Crystal, Symmetry, Case, Functional, Remark, Result
"hydrogen interstitial defect in a-In-Sb-O, In/Sb = 5/1", -, "Fermi energy at EC, chemical potential set by ½H2", DD-PBE0, "a learned potential made the glass; not checked against measurements; some of its traps are shallow in r2SCAN, and may ionise in a larger cell", site-to-site standard deviation of the formation energy in charge state -1 0.38 eV
"Pca2₁ HfO2 with 6.25% La on cation sites, compensated by vacancies on 1.56% of O sites", -, "+1% biaxially strained (111) film, disorder represented by a single Hf30La2O63 SQS, concerted polarization flip, polar and spacer layers exchanging roles", HSE06 on r2SCAN+rVV10 geometries, "not checked against measurements; may be too low, as this method's own top may lie elsewhere", activation barrier for ferroelectric switching 48.2 meV per formula unit
amorphous indium-zinc oxide (1:2 In:Zn), -, "O atom (bonded to 4 Zn; 3.28 Å from the defect) at an O vacancy (charge +2; the missing O was bonded to 2 In and 2 Zn; nearest metals Zn at 2.3 Å, Zn at 2.3 Å, In at 2.7 Å, In at 3.0 Å and Zn at 3.0 Å)", r²SCAN, such values missed their lab check; a learned potential made the glass, ¹⁷O quadrupolar coupling constant C_Q -3.25 MHz; quadrupolar asymmetry 0.79
Pbcn HfO2 (011) slab in vacuum (3 cation layers), -, "indices based on a 4.9 × 5.7 × 5.2 Å unit cell, bare surfaces", r2SCAN+rVV10, not checked against measurements; it may have no barrier to the lower form; only metastable, separation of cation layers 1 and 2 (layer 1 at the face with the higher vacuum level) 1.726 Å; separation of cation layers 2 and 3 (layer 1 at the face with the higher vacuum level) 1.775 Å
A-La2O3, -, "lanthanum-site tin (SnLa), q = 0, S = 1/2, approximately C_3v symmetry", r2SCAN on HSE06 geometries, this charge is never the stable one, total lanthanum spin population 0.05 electrons; total oxygen spin population 0.52 electrons; total tin spin population 0.43 electrons
NbAl3, I4/mmm, "La migration by the vacancy mechanism, on Al's site, paired with a vacancy of Al, rich limits set by the pure elements or spontaneous vacancies, ignoring other compounds", optB86b-vdW on r2SCAN geometries, the same calculation in r2SCAN missed its lab check; diffusion in real samples may be far faster, Q with thermal equilibrium vacancies (Nb-rich limit) 2.94 eV; Q with thermal equilibrium vacancies (Al-rich limit) 3.50 eV
oxygen interstitial (O_i) in a-In-Ga-Zn-O with In:Ga:Zn = 5:1:6, -, "at a site where it rests at charge 0 as a peroxide ion, with O bonded to In at 2.17 Å, Zn at 2.21 Å, In at 2.55 Å, and O bonded to In at 2.13 Å, In at 2.38 Å, In at 2.41 Å", HISS, "a learned potential made the glass; not checked against measurements, and a related check on crystals missed; one site in one model", transition level (0/2-) below Ec 1.09 eV; transition level (0/2-) above Ev 1.86 eV
SiH3N(CH3)2 adsorbed on Si-terminated CoSi2(111) precovered with 3.4 (EtCp) per nm², -, 1.49 nm² cell, RPBE//rev-vdW-DF2, the same calculation in rev-vdW-DF2 missed its lab check on clean surfaces; the layer has a lower arrangement that the search missed, chemisorption or physisorption energy (negative if bound) 0.22 eV
"Zn/Mo co-substituted Pca2₁ ZrO2 (Zn on 3.12% of cation sites, Mo on 3.12% of cation sites)", -, "zero external stress, single Zr30ZnMoO64 SQS cell, concerted ferroelectric switching via tetragonal geometry", HSE06 on r2SCAN+rVV10 geometries, not checked against measurements, activation barrier for ferroelectric switching 19.8 meV per formula unit
NNb2, "P-31m, #162", migration of the oxygen interstitial, RPBE on rescaled r2SCAN geometries, not checked against measurements, migration energy Em within the (001) plane excluding ZPE 1.57 eV; Em in the (001) plane (incl. r2SCAN ZPE) 1.55 eV
GaN, -, "zinc-fluorine pair (Zn_Ga–F_i), global-minimum configuration found for each charge state", r²SCAN, the pair may not be bound; not checked against measurements, "lowest principal value of the defect elastic dipole, q = -2, Fermi energy at the valence-band maximum (expansion positive) 10.8 eV; elastic dipole P_mid (intermediate eigenvalue, positive for outward expansion of the crystal), charge -2, EF = VBM 12.0 eV; largest eigenvalue of the defect force-dipole tensor at charge -2, with the Fermi level at the valence band edge (positive when the defect expands the lattice) 16.2 eV"
Co, "Fm-3m, #225", "substitutional Ti-Ti pair on Co sites, 108-site cell, d = 4.29 Å (sites 4.30 Å apart), 2 host neighbours in common, FM-aligned moments", r²SCAN, this method missed its lab check on indium's pairs in Cu and Ag; r2SCAN overstates cobalt's moment, pair binding energy (positive when binding is favorable) -0.022 eV
"wet-etch step in which H3PO4 cleaves the Si-O bond of Si(CH2OH)(OH)2-OSiH3, a cluster representing a low-κ film or a silane monolayer, in aqueous solution", -, "3 additional explicit water molecules, 1 M etchant, associative mechanism", LC-ωPBE-D3(BJ)/SMD//B3LYP-D4, this method missed its lab check, maximum Gibbs energy rise from the reactants or any minimum to a later transition state at 25 °C 63.6 kJ/mol; per-bond log10 TST rate (rate in s⁻¹) for 1 M etchant at T = 25 °C 1.6
NiSi, "Pnma, #62", "interstitial H paired with As substituting for Si, MnP-type structure, 96-site supercell, separation 2.15 Å, 2 shared host neighbours, H with 3 Ni and 1 Si neighbours", r²SCAN, -, nearest H–Ni separation 1.58 Å
amorphous 10:1:1 indium-gallium-zinc oxide, -, "O atom (bonded to 3 In; 3.63 Å from the defect) at an O vacancy with one H 2.1 Å away (charge -1; as H on metal; the missing O was bonded to 3 In and 1 Zn; the metals nearest to the vacant site are In at 1.6 Å, In at 1.8 Å, Zn at 2.4 Å, In at 2.8 Å and In at 3.5 Å)", HSE06 on r2SCAN geometries, "such values missed their lab check; a learned potential made the glass; it may ionize in a larger cell; metals trap two of the electrons, and in HSE06 such forms are almost never as stable as charge +1", ¹⁷O quadrupolar coupling constant C_Q -5.09 MHz
first transition state in the aqueous cleavage of the Si-B bond of Si(OH)3-BH3⁻ (a cluster model of boron-doped silicon) by F⁻, -, "3 further explicit waters, etchant at 1 mol/L, dissociative path; at this point: H transfer", B3LYP-D4/C-PCM, continuum solvation is poor at so high a charge, Si–B_LG distance (LG: leaving group) 2.016 Å; imag. freq. (abs. value) 370 cm^-1